formula & space group & system & method & remark & result \\
\hline
monoclinic zirconium(IV) oxide & P21/c, no. 14 & Tc_Zr, charge -1, spin 1, about C1 symmetry, nucleus: O with 1 Tc at 2.00 Å and 2 Zr at 2.06 to 2.10 Å, 2.0 Å from the atom with the most spin & PBEsol on HSE06 geometries & - & isotropic ¹⁷O hyperfine coupling a -0.78 MHz; axial ¹⁷O hyperfine coupling b (A∥ = a + 2b) -3.28 MHz; quadrupole coupling eQVzz/h of ¹⁷O -2.37 MHz; net spin on the atom (in its Voronoi cell) 0.081 electrons \\
amorphous phase of In-Ga-Zn-O with 3:1:1 cation stoichiometry & - & In atom (bonded to 5 O; to 6 O without the defect; 2.46 Å from the defect) at an O vacancy holding one H (charge +1; as H on metal; the missing O was bonded to 2 In and 2 Zn; nearest metals Zn at 1.7 Å, Zn at 1.8 Å, In at 2.5 Å, In at 2.7 Å and Zn at 3.6 Å) & DFT-r2SCAN & such values missed their lab check, which had only other elements; a learned potential made the glass & quadrupole coupling C_Q of ¹¹⁵In -258 MHz; field-gradient asymmetry η 0.88 \\
β-Si3N4 & P63/m & Os on Si's site, charge +1, spin 1/2, about Cs symmetry, nucleus: Si with 4 N at 1.71 to 1.73 Å, 3.02 Å from the atom with the most spin, mean of 2 alike & r²SCAN on HSE06 geometries & - & net spin on the atom (in its Voronoi cell) 0.005 electrons \\
In2O3 with an amorphous structure & - & O atom (bonded to 3 In; to 4 In without the defect; 3.56 Å from the defect) at interstitial H (charge -1; as a hydroxyl; nearest metals In at 2.5 Å, In at 2.6 Å, In at 2.8 Å, In at 2.9 Å and In at 3.3 Å) & LAK on r²SCAN geometries & such values missed their lab check; a learned potential made the glass; it may ionize in a larger cell; metals trap two of the electrons, and in HSE06 such forms are almost never as stable as charge +1 & quadrupole coupling C_Q of ¹⁷O 3.17 MHz \\
tin on the gallium site with added hydrogen near the interface of a-HfO2 on a-InGaZnO4 & - & 2.4 Å into the amorphous InGaZnO4 from interface 2 & DFT-HSE06 & one site in one model & net spin moment (charge state +2) 0.00 μB \\
N3 Nb4 & I4/mmm, no. 139 & Os_N, the lowest of the inequivalent sites & PBEsol on r²SCAN geometries & not checked against measurements & solution energy (against bulk Os and N2) 8.47 eV \\
SiBr3CH3 + Al(CH3)3 → SiBr2(CH3)2 + Al(CH3)2Br (gas-phase ligand exchange) & - & - & ωB97X-D3(BJ) & - & activation entropy at 298 K and 1 bar (from separated reactants, singlet path) -195.7 J/(mol K); zero-point contribution to the activation enthalpy (from separated reactants, singlet path) 9.6 kJ/mol \\
amorphous ternary oxide containing gallium and zinc in a mole ratio of 1 to 1 & - & O atom (bonded to 1 Ga and 2 Zn; 3.24 Å from the defect) at interstitial H (charge +1; as a hydroxyl; nearest metals Ga at 2.4 Å, Zn at 2.4 Å, Ga at 3.0 Å, Zn at 3.1 Å and Zn at 3.5 Å) & DFT-r2SCAN & such values missed their lab check; a learned potential made the glass; the sign means little, as η is near 1 & quadrupole coupling C_Q of ¹⁷O -4.11 MHz; field-gradient asymmetry η 0.93 \\
CH2NH2(ads) → CH2(ads) + NH2(ads) on mixed-terminated (Al/Ru) RuAl(110) & - & - & RPBE//rev-vdW-DF2 & not checked against measurements & reaction energy (each species adsorbed separately) -0.21 eV \\
4H-carborundum & - & Mg_Si-P_Si, in its lowest form at each charge & DFT-HSE06 & not checked against measurements & lowest principal value of the elastic dipole (positive if it expands the crystal) (charge 0) 3.0 eV; middle principal value of the elastic dipole (positive if it expands the crystal) (charge 0) 6.8 eV; highest principal value of the elastic dipole (positive if it expands the crystal) (charge 0) 10.8 eV \\
amorphous ternary oxide containing gallium and zinc in a mole ratio of 1 to 5 & - & Zn atom (bonded to 4 O; 2.81 Å from the defect) at interstitial H (charge -1; as a hydroxyl; nearest metals Zn at 2.2 Å, Zn at 2.4 Å, Zn at 2.4 Å, Zn at 2.4 Å and Zn at 2.8 Å) & DFT-r2SCAN & not checked against measurements; a learned potential made the glass; it may ionize in a larger cell; metals trap two of the electrons, and in HSE06 such forms are almost never as stable as charge +1; includes a lasting rearrangement of the glass; without the cell's charged background, about 0.2 eV higher per unit of positive charge; with the core hole its sign may differ & initial-state Zn 1s binding-energy shift (relative to its element's mean in the defect-free film) -0.19 eV; initial-state Zn 1s binding-energy shift (relative to the same atom without the defect) 0.02 eV \\
gaseous HfH2F & - & name: fluorodihydridohafnium & binary-encounter-Bethe (BEB) theory on G0W0 levels//ωB97X-D3(BJ) & not checked against measurements; a structure keeps a stray imaginary mode & electron-impact ionization rate coefficient (Maxwellian electrons, kT = 2 eV) 4.3e-16 m³/s; electron-impact ionization rate coefficient (Maxwellian electrons, kT = 3 eV) 2.7e-15 m³/s; electron-impact ionization rate coefficient (Maxwellian electrons, kT = 5 eV) 1.4e-14 m³/s; electron-impact ionization rate coefficient (Maxwellian electrons, kT = 10 eV) 5.9e-14 m³/s \\
the aqueous cleavage of the Si-O bond of Si(NH2)2(OH)-OSiH3 (a cluster model of silicon oxynitride) by HO2⁻ (keeping its O-O bond) & - & 3 further explicit waters, etchant at 1 mol/L, associative path & ωB97M-V/SMD//B3LYP-D4 & this method missed its lab check; the change with temperature is unreliable; probably overstates the barrier, as another protonated group would leave first & Gibbs energy barrier at 80 °C (largest rise from the reactants or any minimum reached first, even off the path) 60.2 kJ/mol; log10 of the Eyring rate per bond in s⁻¹ (80 °C, 1 mol/L of etchant) 4.0 \\
reaction Ru(hfac)2(CO)2(g) + CH3CH(CH3)OH(g) → Ru(s) + 2 Hhfac(g) + CH3C(CH3)O(g) + 2 CO(g) & - & Hhfac: hexafluoroacetylacetone (enol), hfac: hexafluoroacetylacetonate & rev-vdW-DF2 & this method missed its lab check, putting depositions too far uphill & electronic reaction energy 2.65 eV; reaction free energy with each gas at 1 bar (200 °C) -0.16 eV; reaction free energy with each gas at 1 bar (300 °C) -0.69 eV; reaction free energy with each gas at 1 bar (400 °C) -1.21 eV \\
α-aluminum(III) oxide & - & C_O-H_i, net spin 1 μB at charge +2 and 0 μB at charge +1, in a metastable form at charge +2 & DD-r²SCAN & one charge is never the lowest (negative U) & mass-weighted displacement ΔQ between the charge states (+2/+1) 1.86 amu^½ Å; largest displacement of an atom between the charge states (+2/+1) 0.47 Å \\
amorphous phase of In-Ga-Zn-O with 1:2:1 cation stoichiometry & - & Zn atom (bonded to 4 O; 2.49 Å from the defect) at interstitial H (charge -1; as a hydroxyl; nearest metals Zn at 2.5 Å, Zn at 2.5 Å, Ga at 2.6 Å, Ga at 2.6 Å and Ga at 2.9 Å) & DFT-r2SCAN & such values missed their lab check; a learned potential made the glass; metals trap two of the electrons, and in HSE06 such forms are almost never as stable as charge +1; includes a lasting rearrangement of the glass; the sign means little, as η is near 1 & quadrupole coupling C_Q of ⁶⁷Zn 10.5 MHz; field-gradient asymmetry η 0.94 \\